Computed values

We ran r2SCAN with HSE06's shift on amorphous Si0.64Ca0.36O1.017N0.415 (remark: a learned potential made the glass) and found that its calculated optical band gap Eg from the Tauc plot is 5.46 eV and its n(633 nm) is 1.726.
We ran r2SCAN+rVV10 on amorphous Al0.53Y0.47O0.766N0.49 (remark: a learned potential made the glass) and found that its density is 4.215 g/cm3, its Young's modulus of elasticity is 135 GPa, its ⟨CN_cation⟩ is 4.94, its average distance between bonded atoms is 2.113 Å and its E_form is -2.69 eV per atom.
When amorphous Hf61Ta39 oxide is calculated with r2SCAN+rVV10 (remark: a learned potential made the glass), the density is 8.853 g/cm3, the Young's modulus of elasticity is 129 GPa, the ⟨CN_cation⟩ is 6.25, the average distance between bonded atoms is 2.065 Å and the E_form is -3.44 eV per atom.
We ran r2SCAN meta-GGA on amorphous (Al2O3)0.538(ZrO2)0.462 (remark: a learned potential made the glass) and found that its total dielectric constant (electronic + ionic) is 12.6.
When amorphous Si65P15Sr14Al6 oxide is calculated with r2SCAN with HSE06's shift (remark: a learned potential made the glass), the calculated optical band gap Eg from the Tauc plot is 6.99 eV and the n(633 nm) is 1.531.
We ran r2SCAN with HSE06's shift on amorphous Ge39Ag21Te40 (remark: a learned potential made the glass) and found that its n(1550 nm) is 4.875.
We ran r2SCAN with HSE06's shift on amorphous Ge34Sb12Te54 (remark: a learned potential made the glass; this method failed a lab check: Tauc gap, between like materials) and found that its calculated optical band gap Eg from the Tauc plot is 0.404 eV.
When amorphous Al63Zr37 oxynitride with 49% N is calculated with r2SCAN with HSE06's shift (remark: a learned potential made the glass), the calculated optical band gap Eg from the Tauc plot is 3.61 eV and the n(633 nm) is 2.197.
We ran r2SCAN with HSE06's shift on amorphous (Lu2O3)0.331(ZrO2)0.621(Ta2O5)0.048 (remark: a learned potential made the glass) and found that its calculated optical band gap Eg from the Tauc plot is 5.24 eV and its n(633 nm) is 2.068.
When amorphous Ge50As12Te38 is calculated with r2SCAN with HSE06's shift (remark: a learned potential made the glass; this method failed a lab check: Tauc gap, between like materials), the calculated optical band gap Eg from the Tauc plot is 0.393 eV.
When amorphous (SiO2)0.509(Al2O3)0.212(MgO)0.279 is calculated with r2SCAN meta-GGA (remark: a learned potential made the glass), the calculated band gap Eg including band-tail states is 4.09 eV.
We ran r2SCAN with HSE06's shift on amorphous (HfO2)0.623(Y2O3)0.169(Al2O3)0.13(ZrO2)0.078 (remark: a learned potential made the glass) and found that its calculated optical band gap Eg from the Tauc plot is 5.52 eV and its n(633 nm) is 2.005.
We ran r2SCAN meta-GGA on amorphous (La2O3)0.46(SiO2)0.54 (remark: a learned potential made the glass) and found that its E_form is -3.454 eV per atom.
When amorphous Si58Al37B5 oxide is calculated with r2SCAN meta-GGA (remark: a learned potential made the glass), the total dielectric constant (electronic + ionic) is 4.94.
When amorphous (HfO2)0.468(ZrO2)0.363(La2O3)0.17 is calculated with r2SCAN with HSE06's shift (remark: a learned potential made the glass), the calculated optical band gap Eg from the Tauc plot is 5.37 eV and the n(633 nm) is 2.103.
We ran r2SCAN with HSE06's shift on amorphous Hf54Zr46 oxide (remark: a learned potential made the glass) and found that its calculated optical band gap Eg from the Tauc plot is 5.23 eV and its n(633 nm) is 2.127.